Calculated properties

Calculations on the reaction Ti(CH3CH(CH3)O)* → Ti(CH3CH(CH2)O)* + H* on Si/Ti-terminated C54-TiSi2(131) (axes a < b < c) with RPBE//rev-vdW-DF2 (remark: this method puts whole depositions too far uphill) yield a ΔE of reaction with adsorbates at infinite separation of 0.39 eV.